a-InGaZnO4 cooled at a rate of 270 × 10¹² K/s, O atom (of a hydroxyl; neighbours In at 2.14 Å (which has 6 O), In at 2.45 Å (6 O); H at 0.970 Å; 0.97 Å from the defect) at interstitial H (charge -1; as a hydroxyl; nearest metals Zn at 2.5 Å, In at 2.7 Å, Ga at 2.9 Å, In at 3.0 Å and In at 3.0 Å) | r2SCAN meta-GGA (remark: not checked against measurements; a learned potential made the glass; it may ionize in a larger cell; metals trap two of the electrons, and in HSE06 such forms are almost never as stable as charge +1; without the cell's charged background, about 0.2 eV higher per unit of positive charge; with the core hole its sign may differ) | initial-state O 1s core-level binding energy shift relative to the O average in the defect-free film: 0.06 eV | initial-state ΔBE(O 1s) vs. the same atom without the defect: 0.45 eV